{"formula": "zinc-blende ZnS", "sg": "F-43m", "xc": "PBEsol", "energy relative to the P63mc (form 1) phase [meV atom⁻¹]": -1.41}
{"formula": "moissanite-6H (SiC)", "case": "initial structure: P63mc, variant 2", "xc": "EDIP (force field)", "energy relative to the P63mc (form 1) phase [meV atom⁻¹]": 0.00}